DFT results

We ran scalar-relativistic ωB97M-V on the zirconium–indium neutral-atom pair in isolation (lowest electronic state found, head-on collision, by centre-of-mass energy) (remark: not checked against measurements) and found that its closest-approach distance at 1 eV is 2.231 Å, its closest-approach distance at 3 eV is 2.056 Å, its closest-approach distance at 10 eV is 1.791 Å, its closest-approach distance at 30 eV is 1.513 Å, its closest-approach distance at 100 eV is 1.199 Å and its closest-approach distance at 300 eV is 0.936 Å. When H_i–P_Ge in Ge-I (at the measured lattice, charge 0, atom: Ge with 1 P at 2.38 Å and 3 Ge at 2.45 to 2.47 Å, 2.4 Å from the defect) is calculated with PBEsol ΔSCF on r²SCAN geometries (remark: such values missed their lab check; one k-point can split like atoms by about 0.3 eV), the Ge 2p binding energy shift with respect to the pristine bulk is 0.22 eV.